First-principles data

GGA-PBE run on orthorhombic KLaHf2O6 [Amm2] finished: directionally averaged hole effective mass (harmonic mean) = 1.401 mₑ
LDA (VWN) run on rhombohedral BiSbSe2Te [R3m] (remark: doubtful: the gap is so narrow that the bands may be inverted) finished: directionally averaged hole effective mass (harmonic mean) = 0.119 mₑ
GGA-PBEsol run on orthorhombic Cs2Ca2Cl5Br [Cmmm] (remark: doubtful) finished: directionally averaged hole effective mass (harmonic mean) = 1.671 mₑ
GGA-PBE run on monoclinic Ti4N4SO [Cm], sheared by +3.38% between the [001] and [010] axes (remark: doubtful) finished: directionally averaged hole effective mass (harmonic mean) = 3.304 mₑ
GGA-PBE run on monoclinic LiBi2NbO6 [Pm], ε_biax = +3% in the (010) plane finished: directionally averaged hole effective mass (harmonic mean) = 2.705 mₑ
r2SCAN meta-GGA run on monoclinic GeSiN2O [Cm], ε_biax = -1.5% in the (100) plane finished: directionally averaged hole effective mass (harmonic mean) = 1.844 mₑ, strain-induced change in total energy = 6.066 meV atom⁻¹, average in-plane stress (tensile positive) = -4.787 GPa
optB86b-vdW run on WMo3S8 [Imm2] finished: directionally averaged hole effective mass (harmonic mean) = 0.700 mₑ
GGA-PBE run on GaAlN2 [Pmc21], -1% uniaxial strain along [010] finished: directionally averaged hole effective mass (harmonic mean) = 0.598 mₑ, strain-induced change in total energy = 1.033 meV atom⁻¹, σ_uniaxial (tensile > 0) = -2.950 GPa
GGA-PBEsol run on orthorhombic KLaSn2O6 [Pmm2] (remark: doubtful) finished: directionally averaged hole effective mass (harmonic mean) = 1.958 mₑ
GGA-PBE run on tetragonal ordered Hf0.25Zr0.75O2 [I-42m], ε_biax = +0.8% in the (110) plane (remark: doubtful) finished: directionally averaged hole effective mass (harmonic mean) = 1.293 mₑ
mBJ run on rhombohedral MgScGaO4 [R3m], ε_biax = +3% in the (0001) plane finished: directionally averaged hole effective mass (harmonic mean) = 1.635 mₑ
DFT-LDA run on trigonal Ba3SrTa2O9 [P-3m1] (remark: doubtful) finished: directionally averaged hole effective mass (harmonic mean) = 1.481 mₑ
GGA-PBEsol run on tetragonal ordered Ge2.5Si0.5N4 [I-4] (remark: doubtful) finished: directionally averaged hole effective mass (harmonic mean) = 1.433 mₑ
r2SCAN meta-GGA run on orthorhombic LaHfNO2 [Pmma] finished: directionally averaged hole effective mass (harmonic mean) = 0.631 mₑ
rVV10 run on monoclinic Pb4NF4Cl [Cm] finished: directionally averaged hole effective mass (harmonic mean) = 3.298 mₑ
LAK run on orthorhombic phosphorus pentaselenide (P2Se5) [Fdd2] finished: directionally averaged hole effective mass (harmonic mean) = 1.006 mₑ
LAK run on tetragonal Ge3SnTi2O9 [P4/mmm] finished: directionally averaged hole effective mass (harmonic mean) = 1.374 mₑ
GGA-PBE run on Li3SrAlTe4 [P-43m] finished: directionally averaged hole effective mass (harmonic mean) = 0.829 mₑ, G_H = 9.51 GPa, isotropic Young's modulus in the Voigt–Reuss–Hill (VRH) scheme = 25.82 GPa, C11 = 46.08 GPa, C12 = 22.31 GPa
GGA-PBE run on cubic perovskite CsCaF3 [Pm-3m] (remark: doubtful) finished: directionally averaged hole effective mass (harmonic mean) = 3.481 mₑ
GGA-PBEsol run on InAlO3 [R-3c] (remark: doubtful) finished: directionally averaged hole effective mass (harmonic mean) = 1.738 mₑ
PBE+D3 run on As2O2BrI [P4mm] (remark: doubtful) finished: directionally averaged hole effective mass (harmonic mean) = 0.443 mₑ
GGA-PBEsol run on trigonal ordered Ge0.2Si0.8C [P3m1] finished: directionally averaged hole effective mass (harmonic mean) = 0.549 mₑ
PBE+D3(BJ) run on Bi3SbTe6, two-dimensional structure, both in-plane lattice constants changed by -3% finished: directionally averaged hole effective mass (harmonic mean) = 0.258 mₑ, strain-induced change in total energy = 15.67 meV atom⁻¹, mean in-plane 2D stress (positive = tensile) = -2.697 N/m
GGA-PBEsol run on bismuth(III) sulfide (Bi2S3), two-dimensional structure, ε = +6% along the shortest lattice translation, zero transverse strain (remark: doubtful) finished: directionally averaged hole effective mass (harmonic mean) = 0.788 mₑ